[PBEsol] ZrTiTe3 (space group P21/m), (010) surface, 3.8 Å film: theoretical electronic band gap = 0.00 eV
[r²SCAN] MnSn (space group P6/mmm): magnetization M = 1.25 μ_B/atom
[PBEsol] Ni3Sn-type InNi₃, Ca substituting for In, substituted fraction x = 1/6 (remark: doubtful: the average over energy may be far from the value at the Fermi level itself, and can even change the other way): spin polarization near EF = -22.52 %
[r²SCAN] Ti8C6SbAs (space group P2/m): average distance between As and its 6 nearest neighbours = 2.822 angstrom, average distance between Sb and its 6 nearest neighbours = 2.851 angstrom
[vdW-DF2] CoLaSr (space group Cmcm) (remark: doubtful: it relaxed to a cell whose proportions differ from the given one's by over 8%): theoretical electronic band gap = 0.00 eV
[r²SCAN] delta′-dititanium nitride, S substituting for N, substituted fraction x = 1/10: near-Fermi-level density of states (DOS, window half-width ≈ 0.4 eV) = 0.486 states/eV per atom
[LDA] MgSc2In (space group Fm-3m): near-Fermi-level density of states (DOS, window half-width ≈ 0.4 eV) = 0.810 states/eV per atom
[HSE06] BiCa₄Te₂Br (space group I4/mmm), (100)-oriented surface, 15.7 Å thin film: surface energy σ = 0.33 J m⁻²
[SCAN] ZnCdGe2O6 (space group R3) (remark: doubtful: it includes the strain energy of another functional's geometry): E_mix (ref. ZnGeO₃ and CdGeO₃, both R3c) = 25.36 meV/atom
[vdW-DF3-opt2] Ga₄InCd₃Zn₄ (space group I4mm): near-Fermi-level density of states (DOS, window half-width ≈ 0.4 eV) = 0.366 states/eV per atom, E_mix (ref. ZnInGa and ZnCdGa, both P4/nmm) = 2.156 meV/atom
[LDA] α-stannous oxide, Mn substituting for Sn, substituted fraction x = 1/16: near-Fermi-level density of states (DOS, window half-width ≈ 0.4 eV) = 0.077 states/eV per atom, spin polarization near EF = 33.96 %, total magnetic moment per cell = 4.997 μ_B, largest single-site spin moment (m_max) = 4.223 μ_B
[r²SCAN] GaIrCaSrO₆ (space group Cm): formation enthalpy = -2.15 eV atom⁻¹
[HSE06] NiCoLa₂O₆ (space group R3̄): theoretical energy separation between the highest filled and lowest empty states = 0.000 eV, largest single-site spin moment (m_max) = 1.268 μ_B
[PBEsol+DMFT] Al₃Ag₃Co (space group R3m), neutral Al monovacancy (site 3 of 3), 28 atoms per supercell: long-time d-shell moment in the paramagnet (maximum over sites) = 0.599 μ_B, maximum equal-time d-shell moment = 1.510 μ_B
[mBEEF] Pt₄IrMg₅ (space group P4/mmm), neutral Ir monovacancy, 40 atoms per supercell: near-Fermi-level density of states (DOS, window half-width ≈ 0.4 eV) = 0.301 states/eV per atom
[optB88-vdW] SnAuCa₄N₂ (space group Amm2), (010)-oriented surface, 5.2 Å thin film: near-Fermi-level density of states (DOS, window half-width ≈ 0.2 eV) = 0.406 states/eV per atom